Task: estimate the r2SCAN+rVV10//rev-vdW-DF2 result for Ru(10-15)-adsorbed SiH$_2$N(C(CH$_3$)(NCH$_3$))(CH$_3$) (remark: the same calculation in rev-vdW-DF2 missed its lab check; some starts fell apart, so it may be short-lived).
Answer: formation energy ΔE$_f$ with respect to gaseous CH$_4$, NH$_3$, SiH$_4$ and H$_2$ 0.06 eV